Formula & Symmetry & Functional & E_form [eV per atom] \\
\hline
V6IrSn & Pm-3 & r²SCAN & -0.3 \\
Y3Cu2Si3 & Cmcm & r²SCAN & -0.7 \\
Ru5Al6 & Immm & r²SCAN & -0.6 \\
Cu3Ag3Zn2 & Pm & r²SCAN & 0.0 \\
C15H16O3S & Pc & r2SCAN+rVV10 & -0.2 \\
Ba3Au8 & Immm & r²SCAN & -0.7 \\
Zn3Al12Ge & P4/mmm & r²SCAN & 0.1 \\
La2CoSi & R3m & r2SCAN+rVV10 & -0.4 \\
Y2Mg3Au2 & C2/m & r²SCAN & -0.6 \\
In12GeBi3 & P4/mmm & r²SCAN & 0.1 \\
MgIrBi & F-43m & r²SCAN & -0.2 \\
FrNbSe3 & P63mc & r2SCAN+rVV10 & -1.1 \\
MnN & P-1 & r²SCAN & -0.5 \\
La4Co3O9 & Pnma & r2SCAN+U & -2.8 \\
NaLiFeCl5 & C2/c & r2SCAN+U+rVV10 & -1.5 \\
LaCoPdSi2 & I-4m2 & r²SCAN & -0.8 \\
Hf5ZrAl3 & P63/mcm & r²SCAN & -0.3 \\
Y3SbO7 & P-1 & r²SCAN & -3.2 \\
AcCoIrO6 & P312 & r2SCAN+U & -1.8 \\
CaCo2Ga & R-3m & r²SCAN & -0.2 \\
NdCr4Al8 & I4/mmm & r²SCAN & -0.3 \\
Ba2Sr2La2Cu6O13 & Fmm2 & r2SCAN+U & -2.1 \\
YNiIn5 & P4/mmm & r²SCAN & -0.4 \\
UPuN2 & R-3m & r²SCAN & -1.6 \\
Y4NiRh2 & R-3m & r²SCAN & -0.6 \\
Y3Cu4In7 & C2/m & r²SCAN & -0.4 \\
BiCuRuO5 & C2/c & r2SCAN+U & -1.0 \\
CuGaGe13Si17 & Pm & r²SCAN & 0.1 \\
CaLa2InO & P4/mmm & r2SCAN+rVV10 & -1.6 \\
Sc7Ru2Te2 & Imm2 & r²SCAN & -0.8 \\
FrGaCr2O8 & P-3 & r2SCAN+U & -1.9 \\
Mg2Rh5Si2Sb & P4/mbm & r²SCAN & -0.7 \\